We ran r2SCAN ΔSCF on r2SCAN+rVV10 geometries on a C atom (in a molecule with no bond to the surface; bonded to 2 O and C) of intact adsorbed EtCOOH on amorphous SiO₂ with a surface OH density of 4.1 nm⁻² (adsorbed at an areal density of 0.69/nm²) (remark: not checked against measurements; one small patch, and a learned potential made the glass; the surface is metastable, as it has a lower form) and found that its core-level C 1s binding-energy shift (relative to C bonded to 2 O and C in gaseous EtCOOH) is -0.39 eV, its initial-state part of the C 1s shift (relative to C bonded to 2 O and C in gaseous EtCOOH) is 0.57 eV and its final-state (screening) part of the C 1s shift (relative to C bonded to 2 O and C in gaseous EtCOOH) is -0.96 eV.